Crystal; Space group; Method; Calculated bandgap [eV]
C12H12N2Te2; No. 2; B3PW91; 2.67
In6AuNiPd4; No. 139; r²SCAN+rVV10; 0.00